Simulation summary

Sc2TaNbO8 [P2] was studied in mBJ, where its absorption edge at α = 10 μm⁻¹ equals 4.568 eV, its optical reflectance for 589 nm light equals 13.57 %, its refractive index at 589 nm equals 2.166, its extinction coefficient k at 589 nm equals 0.000, its refractive index at 193 nm equals 2.580 and its extinction coefficient k at 193 nm equals 1.114.
Within r2SCAN meta-GGA, Ge replacing O (Ge_{O}) in cassiterite (SnO₂) (dopant: Ge, 6.25%) is found to have an absorption edge at α = 10 μm⁻¹ of 3.049 eV, an optical reflectance for 589 nm light of 16.29 %, a refractive index at 589 nm of 2.336, an extinction coefficient k at 589 nm of 0.184, a refractive index at 193 nm of 2.222 and an extinction coefficient k at 193 nm of 0.846.
Ag2 S4 Si1 Zn1 [Fmm2] was studied in mBJ, where its absorption edge at α = 10 μm⁻¹ equals 3.924 eV, its optical reflectance for 589 nm light equals 16.25 %, its refractive index at 589 nm equals 2.350, its extinction coefficient k at 589 nm equals 0.000, its refractive index at 193 nm equals 2.274 and its extinction coefficient k at 193 nm equals 1.280.
Ag2Ga2SSe3 [C2] was studied in HSE06 hybrid DFT, where its absorption edge at α = 10 μm⁻¹ equals 3.086 eV, its optical reflectance for 589 nm light equals 21.71 %, its refractive index at 589 nm equals 2.735, its extinction coefficient k at 589 nm equals 0.149, its refractive index at 193 nm equals 2.300 and its extinction coefficient k at 193 nm equals 1.494.
Within AM05, P2 Rh2 S1 Se1 [P2₁] is found to have an absorption edge at α = 10 μm⁻¹ of 1.726 eV, an optical reflectance for 589 nm light of 52.69 %, a refractive index at 589 nm of 5.566, an extinction coefficient k at 589 nm of 1.988, a refractive index at 193 nm of 1.548 and an extinction coefficient k at 193 nm of 2.151.
Al1 Ga3 S2 Se1 Te1 [Cm] was studied in HSE06+D3(BJ), where its absorption edge at α = 10 μm⁻¹ equals 3.316 eV, its optical reflectance for 589 nm light equals 23.44 %, its refractive index at 589 nm equals 2.876, its extinction coefficient k at 589 nm equals 0.052, its refractive index at 193 nm equals 2.378 and its extinction coefficient k at 193 nm equals 2.361.
H2 S1 Se3 V2 [Pm] was studied in HSE06+D3(BJ), where its absorption edge at α = 10 μm⁻¹ equals 2.450 eV, its optical reflectance for 589 nm light equals 39.54 %, its refractive index at 589 nm equals 4.388, its extinction coefficient k at 589 nm equals 0.014, its refractive index at 193 nm equals 1.170 and its extinction coefficient k at 193 nm equals 2.519.
Ge3 Mg2 O6 Sn1 [Cm] was studied in r2SCAN meta-GGA, where its absorption edge at α = 10 μm⁻¹ equals 2.772 eV, its optical reflectance for 589 nm light equals 18.41 %, its refractive index at 589 nm equals 2.503, its extinction coefficient k at 589 nm equals 0.000, its refractive index at 193 nm equals 1.646 and its extinction coefficient k at 193 nm equals 1.111.
Within GGA-PBEsol, Ag1 F2 Na1 [P6₃/mmc] is found to have an absorption edge at α = 10 μm⁻¹ of 4.007 eV, an optical reflectance for 589 nm light of 8.393 %, a refractive index at 589 nm of 1.815, an extinction coefficient k at 589 nm of 0.036, a refractive index at 193 nm of 1.592 and an extinction coefficient k at 193 nm of 0.764.
Ag1 Br4 Cs2 Li1 [P4mm] was studied in M11, where its absorption edge at α = 10 μm⁻¹ equals 9.406 eV, its optical reflectance for 589 nm light equals 4.527 %, its refractive index at 589 nm equals 1.540, its extinction coefficient k at 589 nm equals 0.000, its refractive index at 193 nm equals 1.635 and its extinction coefficient k at 193 nm equals 0.000.
Within r2SCAN meta-GGA, Al4 C3 [C2/m] is found to have an absorption edge at α = 10 μm⁻¹ of 3.775 eV, an optical reflectance for 589 nm light of 23.07 %, a refractive index at 589 nm of 2.849, an extinction coefficient k at 589 nm of 0.001, a refractive index at 193 nm of 2.424 and an extinction coefficient k at 193 nm of 2.316. In the lab, Al4 C3 (hexagonal, R-3m) shows a refractive index of 2.7 (at 589 nm).
Neutral Fe on the Ca site (Fe_{Ca}) in Ca1 Fe1 O5 Ta1 [C2/c] (32 atoms/cell) was studied in r2SCAN meta-GGA, where its absorption edge at α = 10 μm⁻¹ equals 3.173 eV, its optical reflectance for 589 nm light equals 16.05 %, its refractive index at 589 nm equals 2.337, its extinction coefficient k at 589 nm equals 0.023, its refractive index at 193 nm equals 1.865 and its extinction coefficient k at 193 nm equals 1.142.
Ge1 Hg2 O6 Si1 [R-3] was studied in M08-HX, where its absorption edge at α = 10 μm⁻¹ equals 7.415 eV, its optical reflectance for 589 nm light equals 9.457 %, its refractive index at 589 nm equals 1.888, its extinction coefficient k at 589 nm equals 0.000, its refractive index at 193 nm equals 2.120 and its extinction coefficient k at 193 nm equals 0.002.
Cs2 F12 Ge2 Li1 Na1 [C2] was studied in DD-r2SCANH, where its absorption edge at α = 10 μm⁻¹ equals 13.04 eV, its optical reflectance for 589 nm light equals 1.703 %, its refractive index at 589 nm equals 1.300, its extinction coefficient k at 589 nm equals 0.000, its refractive index at 193 nm equals 1.328 and its extinction coefficient k at 193 nm equals 0.000.
K2 Li2 S4 Ti1 [P1] was studied in HSE06 hybrid DFT, where its absorption edge at α = 10 μm⁻¹ equals 3.428 eV, its optical reflectance for 589 nm light equals 13.96 %, its refractive index at 589 nm equals 2.182, its extinction coefficient k at 589 nm equals 0.139, its refractive index at 193 nm equals 1.911 and its extinction coefficient k at 193 nm equals 0.968.
S4 Sn1 Zn2 [P-42m] was studied in revTPSS, where its absorption edge at α = 10 μm⁻¹ equals 2.667 eV, its optical reflectance for 589 nm light equals 23.68 %, its refractive index at 589 nm equals 2.885, its extinction coefficient k at 589 nm equals 0.167, its refractive index at 193 nm equals 2.388 and its extinction coefficient k at 193 nm equals 1.903.